First-principles data

SnGe6Se5Te2 (Imm2) / r2SCAN (remark: doubtful: the gap is so narrow that the bands may be inverted) / hole mass (harmonic mean over directions) 0.109 m_e
Ga6P5As (P31m) / PBEsol / hole mass (harmonic mean over directions) 0.231 m_e / shear modulus (Hill average) 50.67 GPa / Young's modulus (Hill average) 126.1 GPa / elastic constant C11 156.3 GPa / elastic constant C12 52.20 GPa
Ca3BaSb2O (I4mm) / LDA / hole mass (harmonic mean over directions) 0.181 m_e / shear modulus (Hill average) 28.16 GPa / Young's modulus (Hill average) 70.16 GPa / elastic constant C11 100.4 GPa / elastic constant C12 33.45 GPa / elastic constant C13 28.06 GPa
GaAlNSb (Cc) / PBEsol (remark: doubtful) / hole mass (harmonic mean over directions) 1.476 m_e
MoYN3 (Pmc21) / r2SCAN / hole mass (harmonic mean over directions) 1.139 m_e
Ag3PO3 (R3c) / r²SCAN+D4 / hole mass (harmonic mean over directions) 0.597 m_e
CdTaNbO6 (Cm) / r2SCAN / hole mass (harmonic mean over directions) 1.206 m_e / shear modulus (Hill average) 51.10 GPa / Young's modulus (Hill average) 134.0 GPa / energy of mixing from CdTa2O6 and CdNb2O6 in the C2/m structure -0.312 meV/atom / Poisson's ratio (Hill average) 0.311 / longitudinal speed of sound in a polycrystal 5.300 km/s
ordered GaTe0.5S0.5 (P-3m1) / TM / hole mass (harmonic mean over directions) 0.262 m_e
InGeS3 (C2/m) / r²SCAN+D3(BJ)-ATM / hole mass (harmonic mean over directions) 0.861 m_e
Al3As2Sb (Pmn21) / r²SCAN+rVV10 / hole mass (harmonic mean over directions) 0.308 m_e
MnPdO4 (C2/m) / r²SCAN+rVV10 (remark: not the ground state; doubtful) / hole mass (harmonic mean over directions) 2.676 m_e
NaBa2Sr2Ta3O12 (Fmmm) / r2SCAN (remark: doubtful) / hole mass (harmonic mean over directions) 1.127 m_e
MgSrBa2Si2 (Pmc21) / r2SCAN / hole mass (harmonic mean over directions) 0.498 m_e / shear modulus (Hill average) 19.52 GPa / Young's modulus (Hill average) 48.75 GPa / energy of mixing from BaSrSi and BaMgSi in the Pnma structure 27.36 meV/atom / Poisson's ratio (Hill average) 0.249 / longitudinal speed of sound in a polycrystal 3.901 km/s
ordered BiI2.5Br0.5 (P1) / r²SCAN+D3(BJ) / hole mass (harmonic mean over directions) 1.059 m_e / shear modulus (Hill average) 6.04 GPa / Young's modulus (Hill average) 15.20 GPa / energy of mixing from BiBr3 and BiI3 in the R-3 structure 3.153 meV/atom / Poisson's ratio (Hill average) 0.259
AgAlSiTe2Se2 (C2) / r2SCAN (remark: doubtful) / hole mass (harmonic mean over directions) 1.003 m_e
MnTlAsI6 (P312) / GAM / hole mass (harmonic mean over directions) 0.660 m_e / largest spin moment on one atom 4.428 μB